Calculated properties

Compound  System  Functional  Remark  Transition level below conduction band (+2/0, between each charge's most stable site) [eV]
oxygen vacancy (V_O) in amorphous InGaZnO4 quenched at 3 K/ps  168-atom sample no. 4  r²SCAN  a learned potential made the glass; not checked against measurements; the RPA puts such levels lower in energy  -0.68